First-principles data

Formula, Space group, Method, Highest zone-centre vibration of the computed cell [cm⁻¹]
ordered Na0.75Li0.25F, Pm-3m, PBEsol, 331.0